Calculations on Sn on the Sc site in AlB2-type ScB2 (1 of 8 replaced) with DFT (r2SCAN) yield a ΔE_sub of 4.91 eV. With hybrid DFT (HSE06), we obtain for Cl on the C site (2-fold site) in Mg2C3 (space group P21/c) (1 of 18 replaced) a ΔE_sub of 5.09 eV.